DFT results

Fe3Pd2Ni (Imma)
functional: PET-OMat-S (machine-learned potential)
shear modulus (Hill average): 75.58 GPa
Young's modulus (Hill average): 194.4 GPa
Poisson's ratio (Hill average): 0.286
longitudinal speed of sound in a polycrystal: 5.186 km/s
transverse speed of sound in a polycrystal: 2.838 km/s
elastic Debye temperature: 401.2 K

K3NiO2 (P42/mnm), -3% biaxial strain in the (110) plane, other dimensions held
functional: DFT (PBEsol)
net magnetic moment: 0.17 μB per atom

BiSrCs (P4/nmm, #129), 3 GPa
functional: DFT (PBEsol)
mean electron effective mass: 0.18 electron masses

Al7AsSb6 (I-4m2, #119)
functional: HSE06 hybrid DFT
calculated band gap: 1.55 eV

Ge3Si4C3 (Cm, #8), biaxially strained by +1% in the (100) plane
functional: GFN1-xTB (tight binding)
energy relative to the unstrained cell: 2.017 meV/atom
mean in-plane stress, positive in tension: 2.157 GPa

Hf3Fe4Al (R-3m)
functional: PET-OMat-S (machine-learned potential)
remark: without LO-TO splitting
highest zone-center phonon frequency: 285 cm⁻¹

AuBSe2 (I-42d, #122)
functional: DFT (PBEsol)
remark: without LO-TO splitting
highest zone-center phonon frequency: 559 cm⁻¹

CuCNSe (P63mc)
functional: DFT-LDA
formation energy: 0.29 eV per atom